Simulation summary

r²SCAN predicts that Y3MgSn2 (space group P-31m, No. 162) has a magnetization M of 0.22 μB/atom. r2SCAN+rVV10 gives TaPd2Se4 (space group Pnnm, No. 58) a volume per atom of 21.5 Å³ per atom. r2SCAN+U predicts that La6Cr6O17 (space group C2, No. 5) has a maximum local magnetic moment of 2.63 μ_B, a saturation magnetic polarisation Js of 0.00 T and an energy gain of the FM state over the most stable alternative spin configuration of -127 meV per magnetic atom. r2SCAN+rVV10 gives MgZrAs2Se6 (space group R3, No. 146) a volume per atom of 25.0 Å³ per atom. r2SCAN+rVV10 predicts that BiSc2AlTe5 (space group P21/m, No. 11) has a volume per atom of 32.9 Å³ per atom. r²SCAN predicts that SrSn2Se5 (space group C2/c, No. 15) (spin-restricted) has a crystal density of 5.21 g/cc and an atomization energy per atom of 3.48 eV atom⁻¹. r2SCAN+rVV10 gives ZnGaSi2P4 (space group C2, No. 5) a volume per atom of 19.2 Å³ per atom. HSE gives BNO4 (space group P21, No. 4) a theoretical smallest direct gap of 4.19 eV. r2SCAN+rVV10 predicts that MnCoAsF (space group P4/nmm, No. 129) has a maximum local magnetic moment of 4.20 μ_B, a saturation magnetic polarisation Js of 0.00 T, an abs((N_↑ − N_↓)/(N_↑ + N_↓)) at EF of 0.00 % and an energy gain of the FM state over the most stable alternative spin configuration of -11 meV per magnetic atom. r²SCAN predicts that Sr7Sc6TiO18 (space group R-3) has a B0 of 121 GPa. r2SCAN+U gives ZrTi2O5 (space group Cmcm) a crystal density of 4.31 g/cc and an E_hull (compound itself excluded from the hull) of 30 meV/atom. r²SCAN predicts that Al7O2F17 (space group C2, No. 5) has a r2SCAN high-frequency relative permittivity of 2.14. r2SCAN+U predicts that TlFeO2 (space group P21, No. 4) has a stabilisation energy of the lowest-energy order found (collinear or non-collinear) with respect to the candidate's own magnetic order of 17.6 meV per magnetic atom, an energy gain of noncollinear order at fixed geometry of 14.0 meV per magnetic atom, an angle between the nearest non-collinear spins of 134 °, a noncollinear stabilization energy relative to the most stable collinear configuration of 17.6 meV per magnetic atom, an energy lowering from the most stable planar or collinear to a non-coplanar spin structure of 0.0 meV per magnetic atom and an EFM − E_min (minimum over collinear and non-collinear orders) of 291 meV per magnetic atom. r2SCAN+rVV10 gives GaReI6 (space group P6322, No. 182) a maximum local magnetic moment of 1.62 μ_B, a saturation magnetic polarisation Js of 0.00 T and an energy gain of the FM state over the most stable alternative spin configuration of -7 meV per magnetic atom. r²SCAN predicts that SiB20P20 (space group I-4m2) has a modulus of elasticity in shear of 169 GPa and a Young's modulus E of 379 GPa. r²SCAN gives Zr2SiO6 (space group C2/c) a magnetization M of 0.00 μB/atom. r²SCAN gives CrRuAl3 (space group P4mm, No. 99) a crystal density of 5.53 g/cc, an E_hull (compound itself excluded from the hull) of 55 meV/atom, an atomization energy per atom of 4.61 eV atom⁻¹ and a DOS(EF) of 0.23 per eV per atom. HSE gives CuFeRh4O8 (space group F-43m, No. 216) a theoretical smallest direct gap of 1.65 eV, a crystal density of 7.13 g/cc and an E_hull (compound itself excluded from the hull) of 13 meV/atom. r²SCAN predicts that MnRuIrSi (space group F-43m, No. 216) has a crystal density of 11.97 g/cc, an atomization energy per atom of 5.91 eV atom⁻¹ and a DOS(EF) of 0.36 per eV per atom. r²SCAN gives Ca2Ga(CN2)2N (space group P21/m, No. 11) a volume per atom of 13.9 Å³ per atom. r²SCAN predicts that the (001) face of CsVWO6 (space group Ima2, No. 46) (remark: may be polar) has a surface energy σ of 0.73 J/m^2. r²SCAN predicts that SrGePN3 (space group P21) has a volume per atom of 14.4 Å³ per atom. r2SCAN+rVV10 gives CuNi4Se5 (space group R3m, No. 160) a maximum local magnetic moment of 1.09 μ_B, a saturation magnetic polarisation Js of 0.01 T and an abs((N_↑ − N_↓)/(N_↑ + N_↓)) at EF of 6 %. r²SCAN gives Cs2AgAu (space group I41/amd, No. 141) an E_f of -0.07 eV atom⁻¹. r2SCAN+rVV10 predicts that NiAs-type CoSb (space group P63/mmc) has a crystal density of 9.09 g/cc, an atomization energy per atom of 3.94 eV atom⁻¹ and a DOS(EF) of 0.487 per eV per atom. Measurements on CoSb (P63/mmc) find a density of 8.8 g/cm³. r²SCAN gives V5GaSb2 (space group I4/mcm) a B0 of 105 GPa. G0W0@HSE06 predicts that CsBaSi2NH6F22 (space group P1) (start: HSE06) has a lowest direct HSE06+G0W0 bandgap of 11.33 eV and a smallest vertical gap relative to the band gap Eg, both from HSE06-based G₀W₀ of 0.00 eV. PBEsol+DMFT at 600 K with a fixed double counting, paramagnetic predicts that V3CS2 (space group R-3m, No. 166) (double counting: fixed, bands: pbesol, kelvin: 600) has an Eg (DMFT, paramagnetic) of 0.0 eV, a DMFT mass enhancement of 2.85, a DMFT Sommerfeld coefficient per mole of formula units of 31.3 mJ/(mol K²), a maximum persistent local magnetic moment along one axis in the paramagnetic state (DMFT) of 1.77 μ_B and a largest equal-time local moment ⟨m_z²⟩^(1/2) from dynamical mean-field theory (DMFT) of 2.42 μ_B. r²SCAN gives AcCoNi2 (space group R-3m, No. 166) a crystal density of 8.97 g/cc, an atomization energy per atom of 4.51 eV atom⁻¹ and a DOS(EF) of 0.634 per eV per atom. r²SCAN predicts that YIrB (space group P63mc, No. 186) has a crystal density of 9.76 g/cc, an E_hull (compound itself excluded from the hull) of 96 meV/atom, an atomization energy per atom of 6.55 eV atom⁻¹ and a DOS(EF) of 0.66 per eV per atom. r²SCAN gives CaMnTiN3 (space group Cc, No. 9) a volume per atom of 13.4 Å³ per atom. r²SCAN predicts that CrNi2Ga2 (space group Cmcm, No. 63) has a crystal density of 8.34 g/cc, an E_hull (compound itself excluded from the hull) of 50 meV/atom, an atomization energy per atom of 3.97 eV atom⁻¹ and a DOS(EF) of 0.35 per eV per atom.